Computed values

Formula & Space group & Case & Method & Remark & Result \\
\hline
the gas-phase ligand exchange MoCp2Cl2 + Al(CH3)3 → Mo(CH3)Cp2Cl + Al(CH3)2Cl & - & - & transition-state theory with Eckart tunneling on ωB97M-V//ωB97X-D3(BJ) & not checked against measurements; spin-contaminated; a far lower saddle may exist; another path may be far faster & log₁₀ of the rate coefficient in cm³ molecule⁻¹ s⁻¹ at 100 °C in the high-pressure limit -19.4; log₁₀ of the rate coefficient in cm³ molecule⁻¹ s⁻¹ at 200 °C in the high-pressure limit -18.6; log₁₀ of the rate coefficient in cm³ molecule⁻¹ s⁻¹ at 300 °C in the high-pressure limit -18.0; log₁₀ of the rate coefficient in cm³ molecule⁻¹ s⁻¹ at 400 °C in the high-pressure limit -17.6 \\
second transition state in the aqueous cleavage of the Si-Si bond of SiH-Si at a corner of a ten-atom cage cut from silicon and capped with H, as on a (111) face (a cluster model of silicon) by water (helped by NH3) & - & 3 further explicit waters, etchant at 1 mol/L, direct path with no adduct; at this point: H transfer & B3LYP-D4/C-PCM & - & internuclear distance of the scissile Si–Si bond to the leaving group 4.119 Å; imaginary frequency (absolute value) 943 cm-1 \\
abstraction reaction Sn(CH3)4 + CF3 → Sn(CH2)(CH3)3 + CHF3 in the gas phase & - & - & ωB97X-D3(BJ) & - & activation entropy ΔS‡ at 298 K and 1 bar for the doublet pathway from isolated reactants -135.5 J/(mol K); ZPE(TS) − ΣZPE(isolated reactants) for the doublet path -11.0 kJ mol⁻¹ \\
m-phase Hf0.5Zr0.5O2 (P21/c) with a titanium content of 12.5% of all cations & - & clamped to the polar phase's (111) plane at +2% biaxial strain, in its own lowest orientation, one quasi-random Hf14Zr14Ti4O64 cell & r2SCAN+rVV10 & not checked against measurements & ε_r^S (static, mean) 22.9; static ε_zz at fixed strain, z along the film normal, the long axis at about 55° and the twofold axis at about 55° to z, and z within the obtuse angle 24.5; ε_∞ (mean) 5.13; smallest principal static relative permittivity, strain-clamped 17.9; intermediate principal clamped static permittivity ε^S 25.2; largest eigenvalue of the static dielectric tensor at fixed strain 25.6 \\
3C-SiC & - & point defect Si_C, net spin 1 μB at charge +1 and 0 μB at charge 0 & hybrid DFT (HSE06) & such values missed their lab check & Franck–Condon shift d_FC in charge state +1, from the geometry of charge state 0 0.30 eV; Huang–Rhys factor in charge state +1, starting from the geometry of charge state 0 4.2; effective phonon energy at charge +1, +1/0 configuration coordinate 63 meV; Franck–Condon shift d_FC in charge state 0, from the geometry of charge state +1 0.38 eV; Huang–Rhys factor in charge state 0, starting from the geometry of charge state +1 4.8; effective phonon energy at charge 0, +1/0 configuration coordinate 72 meV \\
Zr(OSiH3)2(OH)-OSiH3 + HF2⁻ reaction in water (Zr–O bond breaking, Zr silicate cluster model) & - & 3 further explicit waters, etchant at 1 mol/L, an alternative to the lowest path found, a path on which the metal first binds the new group & ωB97M-V/SMD//B3LYP-D4 & this method missed its lab check; the metal has fewer neighbors than in many solids, so may react far more easily than its film; the metal may hold too few waters; ωB97M-V's barriers on metals are below measured ones; forms with a further bridge, which can be much lower, were left out & activation free energy at 25 °C (largest rise from the reactants or any earlier minimum) 79.2 kJ mol⁻¹ \\
amine-functionalized monoclinic HfO2(001) (3.8 bridging NH2 per nm², 3.8 bridging OH per nm²) & - & band of the O-H stretch of hydrogen-bonded OH bonded to two Hf and Mo (one mode per cell) at the reacting site after the step N-H* + MoO2Cl2 → N-MoO2Cl* + HCl, 1.1 nm² cell & rev-vdW-DF2 & such values missed their lab check in r2SCAN+rVV10; the product may have lower forms & harmonic wavenumber 3462 cm-1 \\
gaseous GaF(NH2) & - & name: amidofluorogallium & binary-encounter-Bethe (BEB) theory on G0W0 levels//ωB97X-D3(BJ) & not checked against measurements & electron energy at the ionization cross section maximum 90 eV \\
Ta & Im-3m & Sc on Ta's site at the 1/2⟨111⟩ edge dislocation, Burgers vector 1/2⟨111⟩, line along ⟨112⟩, glide plane (110), one defect per 8.0 Å of line & r2SCAN on PBEsol geometries & this method missed its lab check & binding energy to the dislocation (positive = attractive) 0.67 eV \\
antipolar orthorhombic (Pbca) Hf0.5Zr0.5O2 & - & clamped to the polar phase's (011) plane at +2% biaxial strain, in its own lowest orientation, one quasi-random Hf16Zr16O64 cell & r2SCAN+rVV10 & - & effective coordination of Hf atoms 6.8; mean bond distance of Hf to its bonded neighbours 2.152 Å; effective coordination of Zr atoms 6.8; mean bond distance of Zr to its bonded neighbours 2.164 Å; effective coordination of O atoms 3.4; mean bond distance of O to its bonded neighbours 2.156 Å \\
Mo3Al & Pm-3n, #223 & Ga diffusion via vacancies, starting from Ga on Mo's site and a vacancy of Mo, whose lowest pair has Ga moved to Al's site & DFT (r2SCAN) & - & net Bader charge of the Ga atom in the transition state -0.47 e; magnetic moment of Ga at the transition state 0 μ_B; relaxation volume at the saddle point -1.1 Å³; minimum Ga-Mo distance at the transition state 2.49 Å; minimum Ga-Al distance at the transition state 3.09 Å \\
Mo3Si(110) surface reaction MoOCl4* → MoOCl3* + Cl* (Si-terminated slab, 8.9 at./nm² of preadsorbed Si) & - & 1.35 nm² cell & RPBE//rev-vdW-DF2 & an adsorbed state may be short-lived; it may split as it lands; no saddle, as the path falls straight to the products; the top lies below the separated reactants or products & E_a along the proposed path (from the adsorbed reactant) -0.71 eV \\
an O vacancy with added 2 H near the interface of amorphous Al2O3 on amorphous SiO2 & - & 0.5 Å into the amorphous SiO2 from interface 1 & HISS & one site in one model; a lower state of another sort isn't counted; includes a wider rearrangement of the stack; not checked against measurements & total binding energy with respect to 2 isolated H atoms (positive = stable), with the charge state held at +2 6.40 eV \\
indium zinc oxide (amorphous, 1 In per 1 Zn) & - & O atom (bonded to 3 In; 3.60 Å from the defect) at an O vacancy (charge 0; the missing O was bonded to 3 In and 1 Zn; nearest metals Zn at 1.6 Å, In at 2.0 Å, In at 2.0 Å, In at 2.9 Å and In at 3.1 Å) & DFT (r2SCAN) & such values missed their lab check; a learned potential made the glass & ¹⁷O quadrupole coupling constant (C_Q) 4.47 MHz; quadrupolar asymmetry 0.33 \\
amorphous indium gallium zinc oxide with an atomic ratio of In:Ga:Zn = 2:1:3 & - & O atom (bonded to 2 In and 1 Zn; 2.57 Å from the defect) at an O vacancy with one H 2.2 Å away (charge -1; as H on metal; the missing O was bonded to 1 Ga and 2 Zn; the metals nearest to the vacant site are In at 1.6 Å, In at 1.8 Å, Ga at 2.5 Å, Zn at 2.6 Å and Zn at 3.2 Å) & DFT (r2SCAN) & such values missed their lab check; a learned potential made the glass; the structure isn't a minimum in HSE06; metals trap two of the electrons, and in HSE06 such forms are almost never as stable as charge +1; includes a lasting rearrangement of the glass & ¹⁷O quadrupole coupling constant (C_Q) 5.82 MHz; quadrupolar asymmetry 0.41 \\
amorphous In-Ga-Zn oxide (In:Ga:Zn = 2:3:1) & - & In atom (bonded to 6 O; 2.70 Å from the defect) at interstitial H (charge +1; as a hydroxyl; nearest metals Ga at 2.4 Å, Ga at 2.6 Å, In at 2.7 Å, Ga at 2.8 Å and Ga at 3.0 Å) & HSE06 on r2SCAN geometries & such values missed their lab check, which had only other elements; a learned potential made the glass & ¹¹⁵In quadrupolar coupling constant C_Q -197 MHz \\
a Si dangling bond (backed by three N) with Sb in place of the Si near the interface of Si3N4 on the polar faces of Al0.25Ga0.75N & - & 5.1 Å into the amorphous Si3N4 from interface 2, the N face, (000-1), of Al0.25Ga0.75N against Si3N4 & HISS & one site in one model; its depth differs with its charge; not checked against measurements & passivation reaction energy (negative if exothermic) exchanging atoms with rhombohedral Sb and Si (Fermi level at mid-gap of Al0.25Ga0.75N) 1.84 eV \\
orthorhombic Hf0.5Zr0.5O2(100)/amorphous SiO2 stack & - & Zr atom (bonded to 6 O at 2.03 to 2.29 Å and 1 H at 2.15 Å; bonded to the added H; 1.1 Å into the orthorhombic Hf0.5Zr0.5O2 from the interface) at interstitial H (charge -1; 0.4 Å into the amorphous SiO2 from the interface) in a stack & r2SCAN ΔSCF on HSE06 geometries & atoms' shifts narrowly missed their lab check; one small model of the interface; the alloy is an ordered stand-in & Zr 3d CLS vs. the same atom with the defect absent -0.41 eV \\
amorphous indium gallium zinc oxide with an atomic ratio of In:Ga:Zn = 4:2:3 & - & O atom (bonded to 1 In, 1 Ga and 1 Zn; 3.28 Å from the defect) at an O vacancy holding one H (charge -1; as H on metal; the missing O was bonded to 1 In, 1 Ga and 2 Zn; nearest metals Ga at 1.7 Å, Zn at 1.9 Å, Zn at 1.9 Å, In at 2.6 Å and Ga at 3.2 Å) & LAK on r2SCAN geometries & such values missed their lab check; a learned potential made the glass; metals trap two of the electrons, and in HSE06 such forms are almost never as stable as charge +1 & ¹⁷O quadrupole coupling constant (C_Q) 5.75 MHz \\
dehydrated a-SiO2 surface carrying free OH groups (1.4 per nm²) alongside strained, exposed Si atoms & - & C atom (bonded to 3 H and Al; C-Al 1.95 Å) of intact adsorbed AlMe2(OiPr), coverage 0.69 per nm² & HSE06 ΔSCF on r2SCAN+rVV10 geometries & not checked against measurements; one small patch, and a learned potential made the glass; the surface is metastable, as it has a lower form; at best metastable, as a reacted form is lower & core-level C 1s binding-energy shift (relative to C bonded to 3 H and Al in gaseous AlMe2(OiPr), 1.95 Å from its heavy neighbour) -0.03 eV \\
IrAl & Pm-3m & Nb on Ir's site & optB86b-vdW on r2SCAN geometries & - & atomic magnetic moment of niobium 0 μ_B \\
h-BN monolayer, free-standing, with a 21.8° tilt grain boundary of 5- and 7-membered rings with like-atom N-N bonds, and one Cd atom & - & - & rev-vdW-DF2 on r2SCAN+rVV10 geometries & the same calculation in r2SCAN+rVV10 missed its lab check & depth of the deepest binding site below the free-atom energy (positive if bound) 0.18 eV; transition-state energy for penetration relative to the free atom 5.22 eV; energy relative to an adatom on the pristine sheet at its deepest site -0.05 eV; energy at the through-sheet saddle point with respect to an adatom on the defect-free sheet 5.35 eV \\
CH2 adsorbed on the Rh(111) surface with 1.9 preadsorbed Cp ligands per nm² & - & 1.57 nm² cell & rev-vdW-DF2 & - & net Bader charge of the adsorbate -0.31 e; change in work function due to adsorption -0.10 eV; highest harmonic wavenumber of the adsorbate 2930 cm-1 \\
amorphous Ga-Zn oxide (Ga:Zn = 1:1) & - & Ga atom (bonded to 3 O; to 4 O without the defect; 1.54 Å from the defect) at an O vacancy with one H 3.9 Å away (charge -1; as H on metal; the missing O was bonded to 3 Ga; the metals nearest to the vacant site are Ga at 1.3 Å, Ga at 1.5 Å, Zn at 1.8 Å, Zn at 3.2 Å and Zn at 3.3 Å) & DFT (r2SCAN) & not checked against measurements; a learned potential made the glass; metals trap two of the electrons; without the cell's charged background, about 0.2 eV higher per unit of positive charge; with the core hole its sign may differ & initial-state ΔBE(Ga 1s) vs. the Ga mean in the defect-free film 0.07 eV; initial-state Ga 1s core-level binding energy shift relative to the same atom in the defect-free structure 0.33 eV \\
V_O–2F complex near the interface of a-La2O3 on a-HfO2 & - & 0.5 Å into the amorphous HfO2 from interface 1 & DFT (r2SCAN) & one site in one model; a lower structure may be missing; includes a wider rearrangement of the stack; its depth differs with its charge; not checked against measurements & total binding energy with respect to 2 isolated F atoms (positive = stable), with the charge state held at +2 8.90 eV; energy required to remove 2 F as free atoms, with E_F at the VBM of amorphous La2O3 9.20 eV \\
Pt2Al3 & P-3m1 & free-standing 0.44 nm diameter [0001] nanowire, 5 atoms per repeat, as Al3Pt2, 300 K, current along the wire & PBEsol + non-self-consistent spin-orbit coupling on rescaled r2SCAN geometries & not checked against measurements & ballistic quantum conductance at ΔE_F = -0.2 eV 1.69 G₀; ballistic quantum conductance at ΔE_F = -0.1 eV 1.04 G₀; ballistic quantum conductance at ΔE_F = +0.1 eV 1.01 G₀; ballistic quantum conductance at ΔE_F = +0.2 eV 1.21 G₀ \\
VSi2 & P6222, #180 & point defect N_i, most stable site, N next to 2 Si and 3 V, N taken from N2 gas & PBEsol on rescaled r2SCAN geometries & not checked against measurements & energy of solution ΔE_sol (ZPE not included) 1.60 eV; energy of solution corrected for zero-point vibrations using r2SCAN frequencies 1.64 eV \\
amorphous indium gallium zinc oxide with an atomic ratio of In:Ga:Zn = 3:1:2 & - & In atom (bonded to 5 O; 3.25 Å from the defect) at an O vacancy holding two H (charge +2; as one H on metal and a hydroxyl; the missing O was bonded to 1 In and 2 Zn; nearest metals Zn at 1.9 Å, Zn at 2.0 Å, In at 2.1 Å, In at 3.3 Å and Ga at 3.4 Å) & DFT (r2SCAN) & such values missed their lab check, which had only other elements; a learned potential made the glass & ¹¹⁵In quadrupolar coupling constant C_Q -181 MHz; quadrupolar asymmetry 0.45 \\
RhAl(110)/O-terminated α-quartz SiO2(0001) coincidence interface with Mo substituted on Rh sites & - & one solute atom per 1.25 nm², matched at 10:6 surface cells, rotated by 0°, SiO2 strained by 0.9% and -1.1% & RPBE & not checked against measurements; an idealized interface, with no sites tried inside the SiO2; the partner has distorted & impurity segregation energy at the most favourable site with respect to a substitutional lattice site in bulk RhAl (negative = exothermic) -1.62 eV \\
CuAl2 & I4/mcm, #140 & unsupported (101) film with a thickness of 1.12 nm, made, 18 atomic layers, both faces Al-terminated and cut 0.34 Å above the next Cu layer, with 4.3 O atoms/nm² adsorbed in an ordered layer on the top face & PBEsol on rescaled r2SCAN geometries & - & DOS(E_F) normalised by the number of atoms in the conductor 0.354 states/(eV atom) \\
individual Zn adatom at the Au(111) B-step with triangular microfacets & - & - & transition-state theory on PBEsol with r2SCAN+rVV10's prefactor & the same calculation in r2SCAN+rVV10 missed its lab check on barriers & jump rate per path over the step edge to the lower terrace at 25 °C 3.4e+09 s⁻¹; jump rate per path over the step edge to the lower terrace at 100 °C 1.2e+10 s⁻¹; jump rate per path over the step edge to the lower terrace at 250 °C 5.6e+10 s⁻¹ \\
(2×1)-reconstructed Si(100) surface with one Si–OH and one Si–H per dimer, all Si–OH on the same side of the row & - & C atom (in C2H2; bonded to H and C, and to Si of the surface; one of 2 alike) of reacted C2H2 (inserted into a surface Si-Si bond), coverage 0.85 per nm² & HSE06 ΔSCF on r2SCAN+rVV10 geometries & not checked against measurements; the surface is metastable, as it has a lower form; other products may be lower; less sure, as electrons probably drifted into a level that the hole pulls down & C 1s core-level shift (CLS) referenced to the C with H and C as bonded neighbors in isolated gas-phase C2H2 -3.11 eV \\